Computed values

C on Si's site near the interface of nitrided SiO2 on the polar faces of 4H-SiC, 1.1 Å into the 4H-SiC from interface 2, the C face, (000-1), of 4H-SiC against nitrided SiO2, at a site bonded to 2 C + 2 N by HSE (remark: one site in one model; shallow levels aren't counted; includes a wider rearrangement of the stack; its rebonding leaves an atom further out short of a bond) -> lowest-formation-energy charge state with the Fermi level at the valence band edge of 4H-SiC 2 e, lowest-formation-energy charge state at the 4H-SiC conduction band minimum -2 e